tetragonal Rb2MnHCl6 (I4/mmm)
functional: r2SCAN+U+rVV10
effective hole mass parallel to the ab plane: 4.6 m_e
mh* along c: 0.38 m_e

rhombohedral CaAg2MnBr6 (R-3)
functional: r2SCAN+U+rVV10
effective hole mass parallel to the ab plane: 4.0 m_e
mh* along c: 16 m_e

rhombohedral Na3Li3MnCl8 (R-3m)
functional: r2SCAN+U
effective hole mass parallel to the ab plane: 2.5 m_e
mh* along c: 4.3 m_e

O3-NaCoO2 (R-3m)
functional: r2SCAN+U
effective hole mass parallel to the ab plane: 3.1 m_e
mh* along c: 3.4 m_e

orthorhombic CH3N2ORb (Pbca)
functional: r2SCAN+rVV10
hole effective mass along [010]: 3.8 m_e
hole effective mass along a: 26 m_e

Tl2InTiBr6 (P-1)
functional: r2SCAN+U+rVV10
effective mass of holes at 13° to the b-axis: 2.2 m_e
effective mass of holes at an angle of 23° to [1−10]: 2.5 m_e
hole effective mass at 9 degrees from the direction perpendicular to the ab plane: 6.9 m_e

tetragonal BiZnO2F (P4mm)
functional: r2SCAN meta-GGA
effective hole mass parallel to the ab plane: 0.79 m_e

CaMn(SO4)2 (P-3m1)
functional: r2SCAN+U
effective hole mass parallel to the ab plane: 4.4 m_e
mh* along c: 27 m_e